Relaxed structures from a DFT study of interstitial O near the interface of HfSiO4 on Si(001)

They can include metastable forms and reference structures, such as a clean host or a free molecule. Learned potentials proposed many of the starting structures, and made any amorphous part.

A periodic cell (H4Hf19O89Si123), relaxed in r2SCAN:
235
Lattice="10.8885 0 0 0 10.8885 0 -1.2979 0.0441 32.6726" pbc="T T T"
O 3.509 6.796 0.022
Si 4.784 5.797 0.401
O 9.259 1.798 0.533
Si 5.508 10.133 0.462
Si 7.408 8.65 0.602
Si 10.27 0.506 0.749
Si 2.503 2.705 0.656
Si 2.411 7.82 0.718
Si 7.833 2.582 0.77
Si 6.311 1.144 1.744
Si 6.465 6.831 1.737
O 7.895 3.796 1.859
Si 3.801 4.185 1.893
Si 10.242 4.905 1.873
Si 3.761 9.379 1.896
Si 9.151 9.626 1.862
Si 1.144 1.39 2.01
Si 0.986 6.645 2.165
Si 7.845 5.218 2.824
Si 5.117 2.668 3.157
Si -0.079 2.952 3.239
Si 7.823 0.077 3.255
Si 5.179 8.105 3.287
Si 10.498 8.215 3.255
Si 2.469 10.823 3.252
Si 2.537 5.469 3.434
Si 9.258 1.544 4.482
Si 6.514 4.093 4.481
Si 9.119 6.716 4.452
Si 3.785 1.354 4.591
Si 1.04 9.53 4.594
Si 6.524 9.54 4.612
Si 3.863 6.847 4.733
Si 1.186 4.116 4.775
Si 10.59 0.102 5.87
Si 7.88 2.798 5.905
Si 10.571 5.504 5.923
Si 7.876 8.126 5.918
Si 5.157 0.016 5.957
Si 2.489 2.686 6.046
Si 5.226 5.426 5.968
Si 2.421 8.21 5.988
Si 9.252 9.561 7.223
Si 1.059 1.36 7.347
Si 6.547 1.395 7.272
Si 3.854 4.09 7.336
Si 9.24 4.13 7.308
Si 1.052 6.833 7.304
Si 6.54 6.808 7.348
Si 3.789 9.568 7.344
Si 2.441 5.465 8.636
Si -0.284 8.225 8.636
Si 7.891 10.895 8.616
Si 2.43 0.021 8.718
Si 5.213 2.743 8.674
Si -0.296 2.754 8.678
Si 7.904 5.467 8.713
Si 5.154 8.181 8.687
Si 3.836 1.405 10.024
Si 9.216 1.367 10.012
Si 1.102 4.117 10.018
Si 3.772 6.815 10.037
Si 9.264 6.869 10.028
Si 6.545 9.554 10.023
Si 6.532 4.097 10.07
Si 1.067 9.527 10.054
Si 5.189 0.038 11.378
Si 7.861 2.698 11.418
Si 2.499 2.785 11.375
Si -0.249 5.501 11.362
Si 5.146 5.471 11.4
Si 2.424 8.165 11.427
Si 7.892 8.196 11.412
Si -0.314 10.898 11.369
Si 1.109 1.382 12.623
Si 9.256 4.121 12.656
Si 3.835 9.559 12.714
Si 6.492 1.357 12.844
Si 3.833 4.125 12.822
Si 1.072 6.808 12.824
Si 6.5 6.834 12.757
Si 9.234 9.563 12.796
Si -0.221 2.761 13.924
Si 2.445 0.044 13.999
Si 7.858 5.402 14.037
Si 5.174 8.248 14.137
Si 5.155 2.748 14.238
Si 2.473 5.478 14.202
Si -0.319 8.179 14.163
Si 7.853 10.868 14.21
Si 9.324 1.455 15.292
Si 1.06 4.039 15.419
Si 9.09 6.825 15.431
Si 1.154 9.57 15.4
Si 3.669 1.382 15.505
Si 3.861 6.875 15.548
Si 6.607 4.077 15.572
Si 6.525 9.497 15.685
Si -0.124 0.201 16.609
Si -0.497 5.304 16.583
Si 5.627 5.877 16.713
Si 8.361 2.97 16.795
Si 2.737 8.529 16.82
Si 4.898 10.791 16.825
Si 2.016 2.449 16.889
Si 7.324 7.546 16.888
O 9.364 4.205 17.252
O 0.902 1.279 17.384
O 3.848 9.642 17.529
H 9.984 10.34 17.624
O 0.32 6.182 17.677
O 5.355 0.817 18.114
O 8.202 2.05 18.105
H 5.254 5.521 18.104
O 2.068 8.212 18.284
O 2.378 2.989 18.373
O 7.628 7.538 18.505
Hf 0.574 7.173 19.312
O 3.143 0.644 19.62
Si 4.775 1.001 19.608
O -0.329 0.457 19.843
O 9.902 8.567 19.778
Hf 3.186 9.416 19.885
Hf 8.826 1.731 19.961
Hf 1.507 2.098 19.973
O 9.804 5.889 20.014
O -0.127 3.262 20.149
O 4.149 7.735 20.082
O 5.081 2.451 20.227
O 4.319 5.052 20.247
O 7.498 0.394 20.311
O 1.934 6.261 20.331
O 1.259 9.225 20.339
Hf 8.236 7.294 20.367
O 8.312 3.645 20.462
Si -0.241 9.849 20.511
O 5.19 10.539 20.477
Si 9.707 4.393 20.727
Si 3.508 6.378 20.734
Si 4.23 3.624 21
O 2.691 3.168 21.091
O 7.589 8.99 21.278
Si 6.609 10.364 21.446
O 7.036 6.231 21.664
O 1.376 0.949 21.886
O 9.32 1.664 22.119
O 3.156 9.751 22.056
O -0.636 9.907 22.074
O 9.958 4.733 22.302
O 3.616 6.584 22.315
O 9.287 7.361 22.361
O 4.897 3.887 22.489
O 5.726 9.242 22.613
Si 2.654 0.289 22.711
O 6.899 0.564 22.665
O 3.835 1.335 22.911
Si 8.006 1.663 23.134
Si 9.658 6.034 23.233
Hf 7.336 8.002 23.199
Hf -0.195 0.399 23.318
Hf 6.543 5.044 23.326
Hf 4.121 8.197 23.338
O 7.305 3.097 23.381
O 5.727 6.963 23.912
O 2.078 7.986 24.046
O 8.243 5.889 24.06
O 1.837 10.9 24.1
Hf 4.592 2.665 24.172
O 0.04 6.178 24.199
O 8.89 0.988 24.364
O 7.834 9.131 24.671
Si 1.339 6.81 24.907
O 5.67 1.3 25.042
O -0.244 10.019 24.96
O 5.624 4.376 25.17
O 2.444 5.661 25.241
O 3.96 9.248 25.171
O 3.026 3.102 25.29
Hf 1.721 9.439 25.725
Hf 8.852 10.308 25.809
Si 2.544 4.356 26.197
O 0.949 7.679 26.219
Si 5.904 1.094 26.603
Si 4.502 9.304 26.701
O 7.424 0.622 26.934
O 1.084 4.218 26.915
O 9.806 1.184 26.971
O 5.652 8.224 27.066
O 4.986 10.779 27.126
Hf 5.736 4.426 27.201
O 1.194 10.656 27.211
O 5.711 2.494 27.352
O 3.61 4.54 27.438
O 8.985 9.15 27.413
O 3.135 9.09 27.529
O 7.642 4.776 27.721
Si 0.185 0.778 27.836
O 1.09 2.012 28.455
O 5.174 6.15 28.583
Si 5.783 7.658 28.606
Hf 8.381 1.104 28.69
Hf 0.618 4.115 28.768
O 9.584 3.266 28.855
Si 8.683 4.665 28.948
Si 8.448 8.893 28.907
O -0.883 5.68 28.986
O 7.362 7.677 28.997
O -0.628 0.279 29.185
O 3.441 0.825 29.172
O 7.793 10.271 29.445
O 1.698 5.778 29.489
O 5.332 3.841 29.572
O 4.877 8.545 29.591
Si 2.224 1.701 29.677
Hf 3.707 5.019 29.672
Hf 3.312 9.745 29.664
O 7.253 2.101 29.901
O 2.398 3.323 29.919
O -1.14 8.527 29.864
O 1.531 8.828 29.905
Hf 0.3 7.112 30.237
O 7.804 4.61 30.33
Si 6.624 3.458 30.482
O 1.423 0.754 30.731
Hf 0.058 10.17 30.845
O 3.939 5.407 31.558
O -0.516 5.94 31.603
O 3.721 10.176 31.58
H 6.536 8.331 31.894
O 9.606 0.09 31.991
O 6.169 3.324 32.016
O 0.326 8.467 32.072
O 0.212 3.547 32.207
H 2.223 1.982 32.578
Si -0.767 4.776 32.652

A periodic cell (H4Hf19O89Si123, charge +2), relaxed in r2SCAN:
235
Lattice="10.8885 0 0 0 10.8885 0 -1.2979 0.0441 32.6726" pbc="T T T"
O 1.249 3.993 0.102
O 3.644 6.846 0.129
O 9.285 1.52 0.193
Si 5.511 10.084 0.283
Si 0.319 5.302 0.438
Si 4.868 5.787 0.43
O 5.867 0.765 0.625
Si 7.448 8.656 0.574
Si 10.36 0.392 0.697
Si 8.229 2.676 0.664
Si 2.575 7.95 0.705
Si 2.323 2.921 0.751
Si 9.434 4.309 1.78
Si 6.487 6.902 1.79
Si 6.621 1.515 1.898
Si 3.868 4.201 1.919
Si 3.838 9.523 1.891
Si 9.165 9.628 1.872
Si 1.076 1.449 2.04
Si 1.123 6.795 2.077
Si 7.932 5.564 3.114
Si 2.495 0.042 3.237
Si 5.204 2.815 3.243
Si 10.562 8.245 3.216
Si 7.87 0.082 3.308
Si 10.632 2.895 3.3
Si 5.153 8.172 3.289
Si 2.521 5.485 3.386
Si 3.838 1.428 4.591
Si 9.259 1.477 4.61
Si 6.613 4.176 4.55
Si 9.231 6.879 4.587
Si 1.101 9.575 4.573
Si 6.52 9.567 4.629
Si 1.119 4.146 4.702
Si 3.851 6.867 4.711
Si 10.639 0.081 5.932
Si 5.168 0.068 5.975
Si 2.474 2.756 6.004
Si 7.912 2.82 5.976
Si 5.243 5.494 5.983
Si 10.605 5.535 5.976
Si 2.44 8.241 5.99
Si 7.888 8.222 5.985
Si 1.109 1.391 7.345
Si 6.556 1.423 7.306
Si 3.863 4.125 7.314
Si 9.279 4.152 7.349
Si 1.091 6.87 7.329
Si 3.819 9.59 7.343
Si 9.285 9.593 7.292
Si 6.57 6.847 7.371
Si 2.458 0.049 8.73
Si 7.912 0.051 8.658
Si -0.253 2.775 8.703
Si 5.204 2.777 8.687
Si 2.474 5.5 8.657
Si 7.921 5.493 8.74
Si -0.265 8.238 8.68
Si 5.178 8.22 8.71
Si 3.861 1.415 10.037
Si 9.255 1.393 10.032
Si 1.145 4.135 10.028
Si 3.813 6.839 10.048
Si 6.576 9.575 10.041
Si 6.55 4.11 10.075
Si 9.293 6.875 10.054
Si 1.106 9.545 10.064
Si -0.287 0.024 11.392
Si 5.213 0.056 11.404
Si 7.884 2.72 11.436
Si 2.524 2.802 11.404
Si -0.218 5.511 11.386
Si 5.173 5.489 11.423
Si 2.456 8.187 11.448
Si 7.915 8.21 11.435
Si 1.143 1.385 12.634
Si 9.286 4.132 12.665
Si 3.87 9.566 12.731
Si 3.869 4.133 12.835
Si 1.112 6.815 12.83
Si 6.528 6.847 12.77
Si 9.267 9.566 12.803
Si 6.523 1.369 12.852
Si 2.471 0.052 14.031
Si -0.199 2.769 13.951
Si 7.888 5.412 14.062
Si 2.504 5.488 14.225
Si -0.287 8.182 14.177
Si 5.2 8.252 14.167
Si 7.877 10.87 14.22
Si 5.187 2.756 14.258
Si 9.346 1.446 15.29
Si 1.097 4.041 15.423
Si 9.12 6.836 15.435
Si 1.178 9.565 15.407
Si 3.703 1.396 15.512
Si 6.637 4.084 15.585
Si 3.888 6.876 15.569
Si 6.561 9.502 15.691
Si -0.114 0.188 16.616
Si -0.462 5.312 16.607
Si 5.651 5.873 16.74
Si 8.394 2.962 16.816
Si 4.927 10.798 16.844
Si 2.035 2.446 16.919
Si 7.353 7.545 16.914
Si 2.759 8.536 16.85
O 9.399 4.202 17.241
O 0.922 1.27 17.343
O 3.88 9.646 17.5
H 9.998 10.33 17.632
O 0.356 6.205 17.668
O 5.379 0.821 18.124
O 8.239 2.022 18.096
H 5.278 5.509 18.127
O 2.083 8.23 18.297
O 2.389 2.978 18.391
O 7.654 7.542 18.512
Hf 0.595 7.176 19.339
O 3.161 0.641 19.621
Si 4.794 0.998 19.624
O -0.301 0.444 19.846
O 9.92 8.566 19.783
Hf 8.85 1.708 19.98
Hf 1.534 2.105 20.035
O 9.831 5.883 20.004
Hf 3.207 9.423 19.962
O 4.167 7.733 20.085
O 5.102 2.447 20.236
O -0.1 3.259 20.155
O 4.356 5.045 20.245
O 7.51 0.382 20.308
O 1.964 6.245 20.315
O 8.334 3.633 20.425
Hf 8.257 7.285 20.396
O 1.273 9.195 20.371
Si -0.224 9.839 20.53
O 5.205 10.532 20.485
Si 9.72 4.385 20.719
Si 3.535 6.365 20.733
Si 4.267 3.626 21.019
O 2.722 3.185 21.117
O 7.618 8.987 21.288
Si 6.629 10.353 21.458
O 7.059 6.217 21.664
O 1.399 0.948 21.896
O 9.334 1.66 22.11
O 3.173 9.758 22.073
O -0.622 9.909 22.089
O 9.945 4.719 22.295
O 3.63 6.562 22.313
O 9.312 7.353 22.351
O 4.925 3.883 22.507
O 5.747 9.231 22.605
Si 2.675 0.297 22.737
O 6.917 0.566 22.665
O 3.851 1.347 22.913
Si 8.023 1.665 23.134
Si 9.675 6.024 23.228
Hf 7.363 7.999 23.216
Hf -0.18 0.4 23.337
Hf 6.567 5.034 23.345
Hf 4.152 8.174 23.334
O 7.343 3.106 23.382
O 5.75 6.957 23.913
O 2.105 7.981 24.043
O 8.264 5.907 24.065
O 1.851 10.907 24.116
Hf 4.585 2.671 24.203
O 0.075 6.155 24.165
O 8.912 0.996 24.36
O 7.839 9.147 24.673
Si 1.354 6.802 24.891
O 5.66 1.286 25.041
O -0.232 10.026 24.971
O 4.006 9.256 25.117
O 5.63 4.367 25.175
O 2.46 5.661 25.241
O 3.017 3.1 25.32
Hf 1.73 9.421 25.718
Hf 8.86 10.325 25.815
Si 2.533 4.366 26.21
O 0.935 7.671 26.192
Si 5.898 1.077 26.603
Si 4.553 9.247 26.638
O 7.443 0.678 26.926
O 1.067 4.246 26.921
O -1.047 1.167 26.953
O 5.663 8.127 27.006
O 5.06 10.697 27.113
Hf 5.719 4.399 27.209
O 5.619 2.468 27.343
O 1.213 10.592 27.262
O 3.161 9.028 27.437
O 8.976 9.178 27.421
O 3.585 4.563 27.462
O 7.638 4.7 27.716
Si 0.209 0.758 27.829
O 1.137 1.994 28.411
O 5.199 6.106 28.605
Si 5.796 7.619 28.568
Hf 8.397 1.109 28.687
Hf 0.615 4.078 28.768
O 9.583 3.219 28.882
Si 8.44 8.904 28.913
Si 8.663 4.613 28.962
O -0.906 5.627 29.026
O 7.365 7.678 28.982
O 3.502 0.776 29.106
O -0.61 0.304 29.193
O 4.869 8.524 29.511
Hf 3.268 9.674 29.515
O 7.803 10.283 29.463
Si 2.297 1.67 29.612
O 5.271 3.798 29.586
O 1.635 5.706 29.622
Hf 3.69 5.017 29.689
O 1.498 8.738 29.791
O 7.217 2.093 29.854
O 2.423 3.288 29.903
O -1.147 8.521 29.861
O 7.752 4.595 30.314
Hf 0.177 7.036 30.303
Si 6.589 3.437 30.453
O 1.524 0.695 30.661
Hf 0.17 10.109 30.746
O 3.62 9.909 31.493
O 3.985 5.397 31.588
O -0.91 6.147 31.709
H 6.646 8.238 31.922
O 6.188 3.306 32.013
O 0.47 8.447 32.035
O -1.076 10.788 32.059
H 1.732 2.28 32.328

A periodic cell (H4Hf19O89Si123, charge +2), relaxed in r2SCAN:
235
Lattice="10.8885 0 0 0 10.8885 0 -1.2979 0.0441 32.6726" pbc="T T T"
Si 2.259 2.773 0.431
Si 4.673 5.808 0.366
Si 5.534 10.214 0.441
O 9.31 1.831 0.59
Si 7.377 8.676 0.598
Si 10.301 0.478 0.731
Si 2.314 7.802 0.711
Si 7.986 2.725 0.894
Si 10.259 4.57 1.661
Si 6.328 6.889 1.709
Si 6.335 1.302 1.791
Si 3.59 4.204 1.763
O 8.484 4.261 1.795
Si 9.1 9.656 1.845
Si 3.731 9.404 1.852
Si 1.158 1.382 1.956
Si 0.757 6.628 2.094
Si 7.625 5.405 3.008
Si 4.949 2.724 3.085
Si 10.422 8.243 3.228
Si 2.45 10.822 3.222
Si 7.78 0.098 3.261
Si -0.074 2.85 3.257
Si 5.089 8.146 3.288
Si 2.369 5.474 3.351
Si 9.209 1.518 4.498
Si 6.372 4.054 4.471
Si 9.09 6.74 4.458
Si 3.73 1.355 4.577
Si 0.991 9.544 4.562
Si 6.46 9.553 4.6
Si 3.737 6.845 4.66
Si 1.122 4.111 4.766
Si 10.545 0.087 5.875
Si 7.812 2.793 5.885
Si 5.108 5.446 5.935
Si 10.509 5.484 5.923
Si 7.794 8.127 5.911
Si 5.105 0.026 5.951
Si 2.43 2.682 6.034
Si 2.35 8.215 5.964
Si 9.197 9.546 7.214
Si 1.003 1.36 7.341
Si 6.489 1.397 7.269
Si 3.787 4.087 7.327
Si 9.158 4.132 7.299
Si 0.989 6.839 7.29
Si 6.452 6.808 7.325
Si 3.727 9.57 7.323
Si 2.38 5.469 8.623
Si -0.341 8.222 8.634
Si 7.838 10.892 8.604
Si 2.376 0.022 8.708
Si 5.158 2.749 8.666
Si 10.529 2.756 8.662
Si 7.828 5.474 8.698
Si 5.088 8.19 8.675
Si 3.784 1.406 10.014
Si 9.165 1.365 10.001
Si 1.043 4.119 10.004
Si 3.716 6.819 10.025
Si 9.202 6.868 10.017
Si 1.016 9.528 10.046
Si 6.491 9.555 10.012
Si 6.477 4.1 10.064
Si -0.358 0.015 11.36
Si 5.142 0.045 11.369
Si 7.814 2.7 11.406
Si 2.449 2.79 11.364
Si -0.303 5.503 11.35
Si 5.096 5.479 11.391
Si 2.376 8.17 11.419
Si 7.843 8.202 11.403
Si 1.066 1.386 12.617
Si 9.212 4.119 12.648
Si 6.457 6.837 12.749
Si 3.792 9.562 12.705
Si 6.449 1.362 12.834
Si 3.788 4.131 12.812
Si 1.026 6.811 12.811
Si 9.192 9.569 12.785
Si -0.261 2.768 13.922
Si 2.408 0.051 13.993
Si 7.819 5.405 14.029
Si -0.357 8.187 14.149
Si 5.139 8.256 14.126
Si 5.12 2.76 14.227
Si 2.433 5.487 14.192
Si 7.817 10.878 14.2
Si 9.285 1.461 15.291
Si 1.028 4.046 15.412
Si 9.059 6.83 15.415
Si 1.118 9.574 15.392
Si 3.642 1.39 15.492
Si 3.83 6.884 15.535
Si 6.574 4.083 15.572
Si 6.497 9.502 15.672
Si -0.157 0.207 16.602
Si -0.521 5.319 16.576
Si 5.596 5.889 16.706
Si 8.336 2.983 16.802
Si 2.717 8.545 16.807
Si 4.881 10.805 16.812
Si 1.992 2.452 16.878
Si 7.302 7.551 16.879
O 9.333 4.228 17.244
O 0.88 1.282 17.357
O 3.827 9.66 17.512
H 9.957 10.356 17.628
O 0.302 6.202 17.663
O 5.356 0.824 18.099
O 8.201 2.073 18.122
H 5.216 5.533 18.094
O 2.064 8.226 18.276
O 2.367 2.986 18.361
O 7.637 7.545 18.492
Hf 0.594 7.174 19.304
O 3.164 0.657 19.629
Si 4.798 1.01 19.602
O 9.927 8.578 19.777
O -0.302 0.473 19.856
Hf 3.2 9.428 19.871
Hf 8.849 1.751 19.968
Hf 1.537 2.115 19.985
O 9.824 5.895 20.013
O -0.113 3.264 20.149
O 4.169 7.749 20.05
O 5.113 2.458 20.223
O 4.353 5.066 20.221
O 7.528 0.409 20.322
O 1.962 6.263 20.313
Hf 8.272 7.309 20.34
O 1.284 9.232 20.35
O 8.332 3.658 20.498
Si -0.214 9.86 20.512
O 5.219 10.544 20.467
Si 9.734 4.402 20.734
Si 3.537 6.39 20.705
Si 4.269 3.645 20.985
O 2.733 3.181 21.092
O 7.627 8.996 21.268
Si 6.636 10.362 21.431
O 7.085 6.248 21.667
O 1.42 0.968 21.909
O 9.331 1.68 22.15
O 3.191 9.753 22.06
O -0.608 9.924 22.08
O -0.873 4.74 22.302
O 3.661 6.6 22.288
O 9.335 7.369 22.376
O 4.95 3.923 22.468
O 5.759 9.227 22.599
Si 2.701 0.293 22.718
O 6.92 0.532 22.679
O 3.91 1.313 22.93
Si 8.013 1.638 23.155
Si 9.72 6.037 23.236
Hf 7.381 8.01 23.18
Hf -0.159 0.413 23.315
Hf 6.588 5.084 23.305
Hf 4.155 8.195 23.324
O 7.22 3.031 23.421
O 5.775 6.953 23.903
O 2.119 7.977 24.039
Hf 4.796 2.618 24.107
O 8.303 5.86 24.058
O 1.882 10.9 24.107
O 0.107 6.152 24.211
O 8.91 0.973 24.386
O 7.867 9.104 24.688
Si 1.411 6.786 24.908
O -0.196 10.011 24.96
O 5.8 1.282 25.102
O 5.777 4.399 25.236
O 2.558 5.669 25.247
O 3.997 9.227 25.195
O 3.247 3.117 25.251
Hf 1.756 9.423 25.696
Hf 8.896 10.28 25.799
Si 2.72 4.34 26.159
O 1.025 7.654 26.224
Si 5.983 1.077 26.661
Si 4.557 9.298 26.714
O 1.261 4.17 26.885
O 7.488 0.554 27.002
O -1.022 1.176 26.99
O 5.735 8.246 27.094
O 5.023 10.781 27.144
Hf 5.86 4.409 27.21
O 1.262 10.619 27.22
O 9.056 9.127 27.414
O 5.87 2.477 27.453
O 3.757 4.492 27.455
O 3.216 9.057 27.58
Si 0.266 0.764 27.822
O 7.716 4.754 28.014
O 1.213 1.975 28.439
O 5.251 6.148 28.582
Si 5.863 7.66 28.62
Hf 8.466 1.054 28.711
Hf 0.823 4.078 28.733
O -1.108 3.226 28.852
Si 8.546 8.85 28.905
Si 8.934 4.612 29.009
O -0.691 5.651 29.003
O 7.443 7.651 29.024
O -0.546 0.268 29.179
O 3.567 0.786 29.174
O 1.844 5.745 29.53
O 7.911 10.23 29.487
O 4.965 8.518 29.641
Hf 3.387 9.706 29.644
Si 2.34 1.652 29.657
O 5.595 3.944 29.735
Hf 3.843 5.008 29.681
O -1.021 8.473 29.833
O 2.558 3.275 29.896
O 7.451 2.096 30.048
O 1.616 8.792 29.989
Hf 0.416 7.075 30.303
Si 6.822 3.431 30.619
O 1.517 0.702 30.694
O 8.323 4.453 30.66
Hf 0.114 10.153 30.827
O 3.955 5.422 31.578
O -0.579 5.937 31.625
O 3.794 10.216 31.568
O -0.123 3.406 31.922
H 6.491 8.344 31.891
O -1.248 0.11 31.967
Si 9.595 4.566 32.027
O 0.251 8.482 32.086
O 6.354 3.489 32.154
H 2.033 2.106 32.387
O 2.096 6.84 32.607

A periodic cell (H4Hf19O89Si123, charge +1, net moment 1 μB), relaxed in r2SCAN:
235
Lattice="10.8885 0 0 0 10.8885 0 -1.2979 0.0441 32.6726" pbc="T T T"
O 1.258 3.989 0.091
O 3.648 6.842 0.118
O 9.29 1.514 0.187
Si 5.524 10.085 0.284
Si 4.87 5.785 0.439
Si 0.323 5.294 0.453
O 5.892 0.768 0.598
Si 7.454 8.651 0.576
Si 10.362 0.388 0.699
Si 8.233 2.668 0.672
Si 2.587 7.949 0.719
Si 2.327 2.92 0.754
Si 9.438 4.301 1.769
Si 6.493 6.897 1.794
Si 6.627 1.506 1.893
Si 3.872 4.196 1.925
Si 3.854 9.527 1.884
Si 9.173 9.62 1.875
Si 1.08 1.444 2.038
Si 1.136 6.787 2.07
Si 7.938 5.552 3.111
Si 2.505 0.039 3.235
Si 5.209 2.799 3.242
Si 10.573 8.234 3.214
Si 7.874 0.071 3.305
Si 10.634 2.889 3.297
Si 5.159 8.17 3.289
Si 2.528 5.481 3.391
Si 6.615 4.169 4.548
Si 3.836 1.426 4.598
Si 9.261 1.473 4.608
Si 9.233 6.876 4.584
Si 1.108 9.572 4.57
Si 6.521 9.565 4.632
Si 1.12 4.143 4.7
Si 3.856 6.865 4.712
Si 10.644 0.077 5.928
Si 5.172 0.063 5.977
Si 2.474 2.752 6.006
Si 7.915 2.813 5.975
Si 5.249 5.488 5.981
Si 10.608 5.531 5.974
Si 2.447 8.239 5.991
Si 7.892 8.216 5.984
Si 6.554 1.425 7.309
Si 3.861 4.127 7.316
Si 9.277 4.152 7.35
Si 1.09 6.872 7.329
Si 9.285 9.593 7.291
Si 1.105 1.393 7.35
Si 6.568 6.847 7.373
Si 3.817 9.593 7.35
Si 2.458 0.049 8.732
Si 7.913 0.051 8.656
Si -0.255 2.774 8.704
Si 5.204 2.778 8.686
Si 2.474 5.5 8.655
Si 7.922 5.492 8.74
Si -0.263 8.237 8.679
Si 5.179 8.219 8.711
Si 3.858 1.423 10.041
Si 9.248 1.398 10.037
Si 1.141 4.14 10.031
Si 6.574 9.579 10.044
Si 6.545 4.116 10.079
Si 3.806 6.843 10.053
Si 9.289 6.88 10.056
Si 1.098 9.55 10.068
Si -0.29 0.028 11.392
Si 5.212 0.061 11.402
Si 7.88 2.723 11.437
Si 2.523 2.805 11.401
Si -0.221 5.514 11.385
Si 5.17 5.493 11.423
Si 2.451 8.19 11.448
Si 7.915 8.214 11.435
Si 1.137 1.394 12.637
Si 9.28 4.137 12.669
Si 3.864 9.575 12.731
Si 3.862 4.139 12.838
Si 1.103 6.823 12.835
Si 6.524 6.852 12.773
Si 9.262 9.574 12.81
Si 6.518 1.375 12.857
Si -0.201 2.774 13.945
Si 2.467 0.058 14.024
Si 7.882 5.417 14.059
Si 2.497 5.492 14.221
Si -0.293 8.189 14.179
Si 5.197 8.26 14.161
Si 7.874 10.878 14.223
Si 5.18 2.762 14.258
Si 9.345 1.459 15.296
Si 1.088 4.048 15.427
Si 9.114 6.84 15.44
Si 1.177 9.576 15.412
Si 3.695 1.397 15.517
Si 6.632 4.089 15.587
Si 3.884 6.884 15.564
Si 6.553 9.508 15.696
Si -0.111 0.202 16.617
Si -0.471 5.315 16.6
Si 5.648 5.883 16.733
Si 8.387 2.972 16.81
Si 2.758 8.537 16.842
Si 4.921 10.801 16.84
Si 2.034 2.454 16.911
Si 7.347 7.554 16.907
O 9.391 4.209 17.252
O 0.919 1.282 17.369
O 3.875 9.647 17.52
H 9.996 10.341 17.629
O 0.349 6.202 17.672
O 5.375 0.827 18.123
O 8.23 2.034 18.098
H 5.273 5.525 18.122
O 2.09 8.221 18.297
O 2.394 2.988 18.388
O 7.646 7.545 18.513
Hf 0.592 7.174 19.331
O 3.158 0.643 19.623
Si 4.791 0.999 19.62
O -0.306 0.447 19.844
O 9.919 8.565 19.782
Hf 3.205 9.419 19.929
Hf 8.845 1.714 19.97
Hf 1.528 2.102 20.01
O 9.825 5.884 20.006
O 4.162 7.731 20.103
O 5.099 2.445 20.241
O -0.107 3.259 20.151
O 4.346 5.042 20.249
O 7.51 0.383 20.305
O 1.956 6.245 20.322
O 8.328 3.635 20.433
Hf 8.253 7.286 20.386
O 1.274 9.205 20.358
Si -0.225 9.841 20.523
O 5.205 10.531 20.478
Si 9.716 4.385 20.718
Si 3.525 6.361 20.74
Si 4.255 3.621 21.019
O 2.712 3.176 21.11
O 7.617 8.987 21.285
Si 6.627 10.354 21.451
O 7.056 6.218 21.663
O 1.394 0.948 21.892
O 9.332 1.66 22.11
O 3.171 9.757 22.062
O -0.621 9.906 22.084
O 9.947 4.719 22.295
O 3.622 6.55 22.321
O 9.307 7.354 22.354
O 4.915 3.881 22.508
O 5.746 9.232 22.601
Si 2.672 0.294 22.725
O 6.915 0.565 22.66
O 3.846 1.345 22.915
Si 8.021 1.664 23.13
Si 9.669 6.023 23.227
Hf 7.359 7.999 23.211
Hf -0.182 0.399 23.328
Hf 6.559 5.036 23.34
Hf 4.143 8.178 23.318
O 7.336 3.103 23.38
O 5.745 6.957 23.906
O 2.099 7.977 24.038
O 8.258 5.9 24.064
O 1.85 10.901 24.107
Hf 4.585 2.668 24.203
O 0.068 6.154 24.169
O 8.908 0.994 24.358
O 7.84 9.144 24.672
Si 1.349 6.8 24.889
O 5.664 1.281 25.038
O -0.233 10.025 24.966
O 4.006 9.245 25.111
O 5.629 4.365 25.177
O 2.454 5.658 25.242
O 3.017 3.1 25.32
Hf 1.733 9.419 25.713
Hf 8.862 10.323 25.812
Si 2.533 4.364 26.213
O 0.933 7.672 26.189
Si 5.899 1.071 26.601
Si 4.552 9.236 26.634
O 7.445 0.678 26.928
O 1.069 4.242 26.927
O -1.045 1.163 26.954
O 5.661 8.114 27
O 5.066 10.686 27.104
Hf 5.719 4.391 27.214
O 1.219 10.598 27.248
O 5.61 2.46 27.339
O 3.16 9.024 27.432
O 8.982 9.175 27.419
O 3.588 4.563 27.461
O 7.641 4.687 27.718
Si 0.213 0.754 27.829
O 1.139 1.989 28.415
O 5.205 6.098 28.607
Si 5.8 7.611 28.563
Hf 8.404 1.1 28.69
Hf 0.618 4.074 28.777
O 9.586 3.207 28.887
Si 8.45 8.895 28.911
Si 8.666 4.601 28.966
O -0.904 5.615 29.03
O 7.372 7.671 28.971
O 3.503 0.771 29.1
O -0.602 0.29 29.19
O 4.875 8.519 29.503
Hf 3.274 9.67 29.524
O 7.808 10.273 29.462
Si 2.301 1.664 29.614
O 5.274 3.791 29.583
O 1.637 5.699 29.63
Hf 3.694 5.012 29.701
O 7.215 2.084 29.845
O 1.506 8.734 29.79
O 2.428 3.281 29.904
O -1.141 8.51 29.861
O 7.752 4.583 30.315
Hf 0.182 7.029 30.327
Si 6.589 3.425 30.457
O 1.53 0.689 30.663
Hf 0.177 10.102 30.756
O 3.632 9.906 31.489
O 3.989 5.39 31.593
O -0.909 6.138 31.716
H 6.66 8.219 31.93
O 6.188 3.29 32.013
O 0.479 8.444 32.038
O -1.078 10.785 32.053
H 1.74 2.277 32.335
